Computed values

formula; space group; case; method; remark; substitution energy E_sub [eV]
Ca4MgIn3; R-3m, No. 166; point defect Sn(In) (14-fold site), sublattice concentration 1/12; vdW-DF-cx; doubtful: it includes the strain energy of another functional's geometry; -0.57